Computed values

AlGaTe3 (Cc)
functional: PBEsol
remark: without LO-TO splitting
top optical phonon: 331 cm-1

Ni3Si (Pm-3m)
functional: MACE-MPA-0 (machine-learned potential)
remark: without LO-TO splitting
top optical phonon: 300 cm-1